Task: estimate the r2SCAN+rVV10 result for a pseudomorphic W overlayer on Ir(111).
Answer: lower in-plane principal strain of the pseudomorphic layer, reference its own bcc (110) (tensile +) -14.3 %, most tensile principal misfit strain, measured from its own bcc (110) (compression negative) 5.0 % and biaxial strain ε vs. fcc (111) at equal volume per atom (tensile > 0) -3.7 %

Task: estimate the r2SCAN+rVV10 result for a pseudomorphic Re overlayer on W(110).
Answer: lower principal misfit strain (positive if stretched) (against its own hcp (0001)) -6.2 %, higher principal misfit strain (positive if stretched) (against its own hcp (0001)) 14.9 % and biaxial misfit strain relative to bcc (110) at equal atomic volume (tensile positive) 2.7 %